Computed values

amorphous InGaZnO4 of low density (5.53 g/cm³), O atom (bonded to 1 In and 2 Ga; to 2 In and 1 Ga without the defect; 2.68 Å from the defect) at interstitial H (charge -1; as H on metal; nearest metals Ga at 1.6 Å, Zn at 1.7 Å, Ga at 3.1 Å, Ga at 3.1 Å and Ga at 3.1 Å) | DFT (r2SCAN) (remark: not checked against measurements; a learned potential made the glass; usually not the lowest form at this charge; without the cell's charged background, about 0.2 eV higher per unit of positive charge; with the core hole its sign may differ) | O 1s binding energy shift in the initial-state approximation, relative to the O mean in the pristine film: -0.20 eV | change in the atom's initial-state O 1s binding energy on introducing the defect: 0.23 eV